Computed values

We ran DFT-r2SCAN on wurtzite GaN with Si on 18.8% of the cation sites and compensating vacancies on 6.25% of the cation sites (stress-free, one quasi-random Ga36Si9N48 cell) (remark: not checked against measurements) and found that its a-axis lattice parameter is 3.134 Å and its c-axis lattice parameter is 5.112 Å. We ran DFT (LDA) on rutile-type TiO2 with 1 substitutional Ba on the Ti sublattice and 2 interstitial H per 8-formula-unit cell (space group Cm, lowest-energy configuration sampled, fully relaxed at zero pressure, a ≤ b in the parent rutile frame) (remark: not checked against measurements; the rutile cell is partly reconstructed) and found that its cell length a is 4.854 Å, its lattice parameter b is 5.152 Å, its c-axis lattice constant is 2.957 Å, its V per formula unit is 36.22 Å³ and its max. cell-angle deviation from 90° is 11.6 degrees. When ZnO (wurtzite), Be content 25% of cation sites ((0001) thin film under 0% biaxial strain, one quasirandom Zn36Be12O48 supercell) is calculated with r2SCAN+rVV10 (remark: not checked against measurements), the a-axis lattice parameter is 3.089 Å and the c-axis lattice parameter is 4.976 Å. In the lab, SnNi2Mg (Fm-3m) shows a = 6.1 Å (L2_1). We ran DFT-r2SCAN on cubic SnNi2Mg (space group #225) and found that its a-axis length is 6.110 Å. When rock-salt BeO (stress-free, space group Fm-3m, pseudocubic axes a ≤ b ≤ c) is calculated with r2SCAN+rVV10 (remark: the rock-salt cell is probably only metastable; the structure is a saddle, not a minimum), the cell length a is 3.620 Å, the lattice parameter b is 3.620 Å, the c-axis lattice constant is 3.620 Å and the V per formula unit is 11.86 Å³. When wurtzite BeO with Zn on 33.3% of the cation sites (stress-free, one quasi-random Be32Zn16O48 cell) is calculated with DFT-HSE06 (remark: not checked against measurements), the a-axis lattice parameter is 2.874 Å and the c-axis lattice parameter is 4.651 Å. When vacancy-compensated layered hexagonal GaN (buckling fixed at zero, 18.8 cation% Be, 6.25% of N sites vacant) (no applied stress, one SQS realization with cell contents Ga39Be9N45) is calculated with r2SCAN+rVV10 (remark: not checked against measurements), the a-axis lattice parameter is 3.274 Å and the c-axis lattice parameter is 4.546 Å. We ran r2SCAN+rVV10 on layered hexagonal GaN (layers constrained to be planar) with 33.3% of the cations replaced by Sc atoms that fill adjacent basal planes one after another (relaxed lattice, Ga32Sc16N48 simulation cell) and found that its a-axis lattice parameter is 3.485 Å and its c-axis lattice parameter is 4.447 Å. When anatase TiO2 with 1 Ga for Ti and 1 P for Ti in 16 formula units (lowest arrangement found, stress-free, space group P1, the ideal anatase cell's axes a ≤ b) is calculated with r2SCAN+rVV10 (remark: not checked against measurements), the cell length a is 3.724 Å, the lattice parameter b is 3.805 Å, the c-axis lattice constant is 9.626 Å, the V per formula unit is 34.10 Å³ and the max. cell-angle deviation from 90° is 0.2 degrees. When layered hexagonal phase of AlN with a scandium cation fraction of 25%, constrained to stay flat (film constrained in plane to the (0001) net of the wurtzite phase, equibiaxial strain -3%, alloy modeled by one Al36Sc12N48 SQS) is calculated with DFT (LDA) (remark: not checked against measurements), the a-axis lattice parameter is 3.107 Å and the c-axis lattice parameter is 4.538 Å. We ran DFT-r2SCAN on layered hexagonal phase of Al0.75Sc0.25N with a boron cation fraction of 8.33%, constrained to stay flat (film constrained in plane to the (0001) net of the wurtzite phase, equibiaxial strain +2%, alloy modeled by one Al32Sc12B4N48 SQS) (remark: not checked against measurements) and found that its a-axis lattice parameter is 3.274 Å and its c-axis lattice parameter is 4.467 Å. When polar orthorhombic (Pca21) Hf0.5Zr0.5O2 with Ge on 6.25% of the cation sites ((111) film at -2% biaxial strain, one quasi-random Hf15Zr15Ge2O64 cell) is calculated with DFT-r2SCAN (remark: not checked against measurements), the a-axis lattice parameter is 5.266 Å, the lattice constant b is 4.993 Å and the c-axis lattice parameter is 5.035 Å. When zinc blende GaN with Zn on 4.17% of the cation sites and Zr on 4.17% of the cation sites (stress-free, one quasi-random Ga44Zn2Zr2N48 cell) is calculated with DFT-r2SCAN (remark: not checked against measurements), the a-axis lattice parameter is 4.524 Å. When anatase TiO2 with 2 Sc for Ti and 1 O vacancy in 16 formula units (lowest arrangement found, stress-free, space group Pm, the ideal anatase cell's axes a ≤ b) is calculated with DFT (LDA) (remark: not checked against measurements), the cell length a is 3.752 Å, the lattice parameter b is 3.760 Å, the c-axis lattice constant is 9.634 Å, the V per formula unit is 33.98 Å³ and the max. cell-angle deviation from 90° is 0.2 degrees. When wz-AlN with Ge and compensating vacancies on 6.25% and 2.08% of the cation lattice sites, respectively (no applied stress, one SQS realization with cell contents Al44Ge3N48) is calculated with DFT (LDA) (remark: not checked against measurements), the a-axis lattice parameter is 3.094 Å and the c-axis lattice parameter is 4.952 Å. When a perovskite SrHfO3 supercell of 8 formula units with 2 O replaced by N and another 1 O removed (zero-stress geometry in P1, lowest-energy atomic arrangement found, axes chosen so that apc ≤ bpc ≤ cpc) is calculated with DFT (LDA) (remark: not checked against measurements), the cell length a is 4.029 Å, the lattice parameter b is 4.043 Å, the c-axis lattice constant is 4.066 Å, the V per formula unit is 66.22 Å³, the ⟨B–X–B⟩ angle (B = octahedral cation, X = bridging anion) is 156.8 degrees and the max. cell-angle deviation from 90° is 0.3 degrees. When layered hexagonal phase of AlN with a boron cation fraction of 4.17%, constrained to stay flat (film constrained in plane to the (0001) net of the wurtzite phase, equibiaxial strain -2%, alloy modeled by one Al46B2N48 SQS) is calculated with DFT-PBEsol (remark: not checked against measurements), the a-axis lattice parameter is 3.029 Å and the c-axis lattice parameter is 4.630 Å. We ran DFT-r2SCAN on wz-Al0.75Sc0.25N with Ge and compensating vacancies on 12.5% and 4.17% of the cation lattice sites, respectively (no applied stress, one SQS realization with cell contents Al28Sc12Ge6N48) (remark: not checked against measurements) and found that its a-axis lattice parameter is 3.240 Å and its c-axis lattice parameter is 5.013 Å. We ran DFT-r2SCAN on hexagonal ZnYGe (space group #194) and found that its a-axis length is 4.189 Å and its c-axis lattice parameter is 15.892 Å. When ZB GaN containing 16.7% erbium (cation basis) (no applied stress, one SQS realization with cell contents Ga40Er8N48) is calculated with r2SCAN+rVV10 (remark: not checked against measurements), the a-axis lattice parameter is 4.605 Å. We ran DFT (LDA) on rocksalt-structured Al0.75Sc0.25N with substitutional Ga at a cation fraction of 50% (no applied stress, one SQS realization with cell contents Ga24Sc12Al12N48) and found that its a-axis lattice parameter is 4.216 Å. When AlN (wurtzite), Y content 8.33% of cation sites ((0001) thin film under -2% biaxial strain, one quasirandom Al44Y4N48 supercell) is calculated with DFT-r2SCAN (remark: not checked against measurements), the a-axis lattice parameter is 3.107 Å and the c-axis lattice parameter is 5.096 Å. Experimentally, TiN (cubic, Fm-3m) at ambient pressure has a = 4.242 Å. We ran DFT-PBEsol on cubic TiN (space group #225) (held under 2 GPa of isotropic tension) and found that its a-axis length is 4.213 Å. We ran DFT (LDA) on layered hexagonal phase of AlN with a scandium cation fraction of 33.3%, constrained to stay flat (film constrained in plane to the (0001) net of the wurtzite phase, equibiaxial strain -3%, alloy modeled by one Al32Sc16N48 SQS) (remark: not checked against measurements) and found that its a-axis lattice parameter is 3.148 Å and its c-axis lattice parameter is 4.526 Å.